Computed values

According to r2SCAN meta-GGA, an ordered alloy with O on 1 of 8 N sites in TiN (Fm-3m) (neutral Ti8N7O cell of symmetry Fm-3m) (remark: good to about 1 Å³) has a volume difference from the pure host crystal per oxygen atom of 0.9 Å3.